r2SCAN meta-GGA gives monoclinic Y6AuSe5 [C2/m] an electronic density of states near the Fermi level (within about 0.4 eV) of 0.363 states/eV per atom.
HSE06 hybrid DFT predicts that Ga_{Si} (site 1 of 2) in trigonal Ge3Si2C [P3m1] (substituted fraction x = 1/18) has an electronic density of states near the Fermi level (within about 0.4 eV) of 0.051 states/eV per atom.
BEEF-vdW predicts that monoclinic Hf3SnSe6Te2 [Cm] has an electronic density of states near the Fermi level (within about 0.4 eV) of 0.207 states/eV per atom.
r2SCAN meta-GGA predicts that tetragonal Ta4NbMo [P4/mmm] has an electronic density of states near the Fermi level (within about 0.4 eV) of 1.106 states/eV per atom.
r2SCAN meta-GGA predicts that Pd_{Ni} in tetragonal NiTeO [P4/nmm] (substituted fraction x = 1/8) has an electronic density of states near the Fermi level (within about 0.4 eV) of 0.674 states/eV per atom.
r2SCAN meta-GGA predicts that orthorhombic SrAuP [Pmmm] has an electronic density of states near the Fermi level (within about 0.4 eV) of 0.221 states/eV per atom.
DFT (PBEsol) predicts that neutral Zr_{i} in hexagonal Zr6MnIn2 [P-62m] (supercell of 27 atoms) has an electronic density of states near the Fermi level (within about 0.4 eV) of 1.006 states/eV per atom.
TM predicts that orthorhombic HfTiSi [Pnma] has an electronic density of states near the Fermi level (within about 0.4 eV) of 0.908 states/eV per atom.
r2SCAN meta-GGA gives orthorhombic LaHfAu2Ga2 [Amm2] an electronic density of states near the Fermi level (within about 0.4 eV) of 0.589 states/eV per atom.
r2SCAN meta-GGA predicts that rock-salt TaC [Fm-3m] has an electronic density of states near the Fermi level (within about 0.4 eV) of 0.303 states/eV per atom.
HSE06 hybrid DFT predicts that Hf_{W} (site 2 of 7) in tetragonal Ta4NbW11 [P-4m2] (doped with 4.55% hafnium) has an electronic density of states near the Fermi level (within about 0.4 eV) of 0.470 states/eV per atom.
OFR2 gives hexagonal CaMg6In4 [P-6m2] an electronic density of states near the Fermi level (within about 0.4 eV) of 0.365 states/eV per atom.